{"compound": "LaAu4", "space_group": "I4/mmm", "system": "(211) surface", "method": "r²SCAN", "surface energy [J/m2]": 0.85}
{"compound": "tantalum chromium boride Ta2CrB2", "space_group": "#127", "method": "r²SCAN", "magnetic moment [μB/atom]": 0.00}